Formula  Case  Method  Remark  log10(k_rev/s⁻¹) at 300 °C, per site at unit coverages
reaction Mo(CH2CHCH2)Cp(CO)2* + H* → MoCp(CO)2* + CH3CHCH2* on Mo(321)  -  harmonic transition-state theory on RPBE//rev-vdW-DF2  the saddle is only one stage's, and another may be higher; the barrier may be far too high, as the path may not begin at the reactant's lowest pose; DFT didn't follow the whole path  -2.1
HCOOH(ads) → COOH(ads) + H(ads) on Ru(101̄5) with 2.2 nm⁻² of preadsorbed trimethylenemethane  1.35 nm² cell, tmm: trimethylenemethane  harmonic transition-state theory on rev-vdW-DF2  this method missed its lab check on clean surfaces' barriers; the layer rearranges into a lower form than its reference; the layer has a lower arrangement that the search missed; the barrier may be too high, as the path starts above the reactants' lowest state; counts from the reactant's rearranged layer; the top may be too high, as its layer is in a higher form than the reactant's; the search may have missed a lower arrangement of the layer  3.2